Calculated properties

1. C–F bond in gas-phase CF: B2GP-PLYP-D3(BJ)//ωB97X-D3(BJ) (remark: not checked against measurements) bond dissociation energy D_0 5.59 eV
2. gas-phase dissociation TiF4(NMe3) → TiF4 + NMe3: ωB97M-V//ωB97X-D3(BJ) (remark: not checked against measurements) bond dissociation energy D_0 0.96 eV
3. reaction AlOF(g) → AlO(g) + F(g): CCSD(T)//ωB97X-D3(BJ) (remark: not checked against measurements) bond dissociation energy D_0 5.99 eV
4. the gas-phase dissociation ScCl3(NHMe2) → ScCl3 + HNMe2: r²SCAN-D4//ωB97X-D3(BJ) (remark: not checked against measurements) bond dissociation energy D_0 1.78 eV
5. the gas-phase dissociation ZrCl4(OH2) → ZrCl4 + H2O: PBE0-D3(BJ)//ωB97X-D3(BJ) (remark: not checked against measurements) bond dissociation energy D_0 0.58 eV
6. gas-phase dissociation Et2O → CH3CHOCH2CH3 + H, parent molecule: diethyl ether: CCSD(T)//ωB97X-D3(BJ) (remark: not checked against measurements) bond dissociation energy D_0 4.03 eV
7. the gas-phase dissociation GaCl2(OSiMe3) → GaCl(OSiMe3) + Cl: ωB97M-V//ωB97X-D3(BJ) (remark: not checked against measurements) bond dissociation energy D_0 4.23 eV
8. the gas-phase dissociation NbCl4(SMe) → NbCl4 + SMe: B2GP-PLYP-D3(BJ)//ωB97X-D3(BJ) (remark: not checked against measurements) bond dissociation energy D_0 2.30 eV